First-principles data

Within GGA-PBEsol, MnFe3Pt2Ni2 (space group Pmmm) is found to have a DOS near E_F (about ±0.2 eV) of 0.989 states/eV per atom, a spin polarisation near the Fermi level of -41.99 % and a largest atomic spin magnetic moment of 3.064 μ_B.